DFT results

GGA-PBE run on willemite-II Si3N4 (remark: doubtful) finished: electron band mass = 0.82 m_0; vs observed: Si3N4 (amorphous): electron mass = 0.5 m_e (film, approximate value)
GW (G0W0@PBE) run on InScO3 in P63/mmc, no. 194 finished: calculated E_gap = 3.6 eV
GGA-PBE run on Ni3S2 in R32, +3% biaxial strain in the (0001) plane finished: DOS within ~0.2 eV of E_F = 0.449 states/eV per atom, strain energy E_s = 18.79 meV atom⁻¹, average of the two in-plane principal stresses (tension taken as positive) = 6.941 GPa
GGA-PBEsol run on ordered Mg0.5Zn0.5O in Cm, no. 8, under biaxial strain of +3% in the (001) plane finished: cell parameter a = 12.06 Å, unit cell dimension b = 3.368 Å, c-axis lattice parameter = 5.498 Å, mass density = 4.159 g cm⁻³, average nearest-neighbor distance = 1.985 Å, minimum first-shell distance around O = 1.977 Å
Stillinger-Weber (force field) run on ordered HgS0.8Se0.2 in R3m, no. 160 finished: average volume per atom = 26 Å^3/atom
vdW-DF run on RbAgGeF6 in P3m1 (remark: doubtful: it relaxed to a cell whose proportions differ from the given one's by over 8%) finished: average volume per atom = 16 Å^3/atom
PBEsol+D3(BJ) run on Sn2CTe6 in C222, at 1 GPa (remark: doubtful: it relaxed to a cell whose proportions differ from the given one's by over 8%) finished: average volume per atom = 39 Å^3/atom
PET-MAD-S 1.6+D3(BJ) (machine-learned potential) run on Sc5AlN6 in C2/m, no. 12 finished: frequency of the lowest Γ-point optical mode (negative values denote imaginary frequencies) = 185.1 cm-1